ordered Sn₀.₅Ge₀.₅O (#129), ε_biax = +4.5% in the (001) plane, all other strains zero by DFT-LDA → energy relative to the unstrained structure 40.14 meV per atom, average in-plane normal stress (+ tensile, − compressive) 8.559 GPa
RuCo (P3m1), +1% biaxial strain in the (0001) plane by MACE-MPA-0 (machine-learned potential) → energy relative to the unstrained structure 4.003 meV per atom, average in-plane normal stress (+ tensile, − compressive) 5.023 GPa
ordered Al₀.₇₅Ga₀.₂₅P (#215), -0.75% uniaxial strain parallel to [001] by PET-OMat-S (machine-learned potential) → energy relative to the unstrained structure 0.270 meV per atom, uniaxial stress (+ tensile, − compressive) -0.598 GPa
ordered AgIn₀.₅Ga₀.₅Te₂ (#42), +1.2% uniaxial strain parallel to [010] by DFT-LDA → energy relative to the unstrained structure 0.515 meV per atom, uniaxial stress (+ tensile, − compressive) 0.512 GPa
HfTe₂, 2D form, under an in-plane biaxial strain of +2% by PET-OMat-S (machine-learned potential) → energy relative to the unstrained structure 5.058 meV per atom, mean in-plane stress (σxx + σyy)/2 (negative in compression) 0.881 N/m
La₂SO₆ (#15), (010) plane strained biaxially by -0.8% by DFT (PBE) → energy relative to the unstrained structure 1.005 meV per atom, average in-plane normal stress (+ tensile, − compressive) -1.220 GPa
In₄P₃N (#215), (001) plane strained biaxially by -1.6% by GFN1-xTB (tight binding) → energy relative to the unstrained structure 3.161 meV per atom, average in-plane normal stress (+ tensile, − compressive) -1.317 GPa
Hf2ZrNbO8 (P-4m2), +2.4% biaxial strain in the (001) plane, other dimensions held by DFT (PBEsol) → energy relative to the unstrained structure 22.82 meV per atom, average in-plane normal stress (+ tensile, − compressive) 13.94 GPa
MnFe₃ (#123), (110) plane strained biaxially by -1% by SevenNet-l3i5 (machine-learned potential) (remark: doubtful: it relaxed to a cell whose proportions differ from the given one's by over 8%) → energy relative to the unstrained structure 0.577 meV per atom, average in-plane normal stress (+ tensile, − compressive) -0.828 GPa
Ca₂SrP₂O₈ (#166), +2.4% uniaxial strain parallel to [0001] by PBEsol+D3(BJ) → energy relative to the unstrained structure 4.227 meV per atom, uniaxial stress (+ tensile, − compressive) 4.836 GPa
ReMoO₆ (#129), ε_biax = -4.5% in the (001) plane, all other strains zero by MACE-MPA-0 (machine-learned potential) → energy relative to the unstrained structure 93.18 meV per atom, average in-plane normal stress (+ tensile, − compressive) -25.92 GPa
SnSi3Ge4 (Cm), +1.5% biaxial strain in the (100) plane, other dimensions held by PET-OMat-S (machine-learned potential) → energy relative to the unstrained structure 5.062 meV per atom, average in-plane normal stress (+ tensile, − compressive) 2.213 GPa
ordered Sn₀.₅Si₀.₅O₂ (#65), +0.8% uniaxial strain parallel to [100] by PBE+D3 → energy relative to the unstrained structure 0.811 meV per atom, uniaxial stress (+ tensile, − compressive) 3.132 GPa
Ti₂ZrSnO₈ (#82), +1.2% uniaxial strain parallel to [001] by PET-OMAD-S+D3(BJ) (machine-learned potential) → energy relative to the unstrained structure 1.035 meV per atom, uniaxial stress (+ tensile, − compressive) 2.573 GPa
ScZnInO₄ (#160), +4.5% shear, axes [0001] and [112̄0] by MACE-MPA-0 (machine-learned potential) → energy relative to the unstrained structure 4.008 meV per atom, shear stress τ 2.182 GPa
SnGeO4 (Cmmm), +1.5% shear strain between [010] and [001] by DFT (PBEsol) → energy relative to the unstrained structure 0.543 meV per atom, shear stress τ 1.033 GPa
PtPd₃CuAl₃ (#99), (100) plane strained biaxially by -3.6% by DFT (PBE) (remark: doubtful) → energy relative to the unstrained structure 3.182 meV per atom
ordered Sn₀.₀₆₂₅Si₀.₄₃₇₅Ge₀.₅ (#8), (100) plane strained biaxially by +1.2% by DFT (PBE) → energy relative to the unstrained structure 3.328 meV per atom, average in-plane normal stress (+ tensile, − compressive) 1.922 GPa
YScInN3 (I4mm), -1% biaxial strain in the (100) plane by SCAN → energy relative to the unstrained structure 3.908 meV per atom, average in-plane normal stress (+ tensile, − compressive) -4.273 GPa
2H-LiNbS₂ (#194), uniaxial ε_[112̄0] = -3.6%, ε⊥ = 0 by DFT (PBEsol) → energy relative to the unstrained structure 14.47 meV per atom, uniaxial stress (+ tensile, − compressive) -8.344 GPa
Ru5Cu2Al7 (P4/mmm), +0.8% biaxial strain in the (001) plane by DFT (PBEsol) → energy relative to the unstrained structure 1.628 meV per atom, average in-plane normal stress (+ tensile, − compressive) 2.605 GPa
In₄N₃Cl₃ (#8), ε_biax = +1% in the (001) plane, all other strains zero by DFT (PBEsol) → energy relative to the unstrained structure 1.243 meV per atom, average in-plane normal stress (+ tensile, − compressive) 1.120 GPa
Sr₂ZnWO₆ (#14), ε_biax = +2% in the (001) plane, all other strains zero by MACE-MPA-0 (machine-learned potential) → energy relative to the unstrained structure 8.448 meV per atom, average in-plane normal stress (+ tensile, − compressive) 4.853 GPa
ordered Ge₀.₅Si₀.₅P (#8), (010) plane strained biaxially by +3% by PET-OMat-S (machine-learned potential) → energy relative to the unstrained structure 16.09 meV per atom, average in-plane normal stress (+ tensile, − compressive) 4.790 GPa
ordered AlP₀.₂₅As₀.₇₅ (#38), (001) plane strained biaxially by +2.25% by GFN1-xTB (tight binding) → energy relative to the unstrained structure 5.186 meV per atom, average in-plane normal stress (+ tensile, − compressive) 1.654 GPa
Mg₂ZnO₃ (#187), (0001) plane strained biaxially by -0.5% by rigid-ion Morse (force field) → energy relative to the unstrained structure 0.485 meV per atom, average in-plane normal stress (+ tensile, − compressive) -1.417 GPa
AsSbSTe₂, 2D form, under an in-plane biaxial strain of +1% by MACE-MPA-0 (machine-learned potential) → energy relative to the unstrained structure 1.447 meV per atom, mean in-plane stress (σxx + σyy)/2 (negative in compression) 0.785 N/m
Cu₃AgBr₄ (#215), (001) plane strained biaxially by +2% by DFT (PBE) → energy relative to the unstrained structure 1.583 meV per atom, average in-plane normal stress (+ tensile, − compressive) 0.506 GPa
NiAgAl₂ (#160), (0001) plane strained biaxially by -1.5% by DFT (PBE) (remark: doubtful) → energy relative to the unstrained structure 4.494 meV per atom
GeSb2SeTe3, sheet, +0.5% biaxial strain in its plane by DFT (PBEsol) → energy relative to the unstrained structure 0.364 meV per atom, mean in-plane stress (σxx + σyy)/2 (negative in compression) 0.581 N/m
GaS, 2D form, uniaxial strain εxx = +1.6%, x ∥ shortest lattice vector by SevenNet-l3i5+D3(BJ) (machine-learned potential) → energy relative to the unstrained structure 1.253 meV per atom, in-plane uniaxial stress (+ tensile, − compressive) 0.892 N/m
YPtBi (#216), -1% uniaxial strain parallel to [111] by DFT (PBE) → energy relative to the unstrained structure 0.774 meV per atom, uniaxial stress (+ tensile, − compressive) -1.028 GPa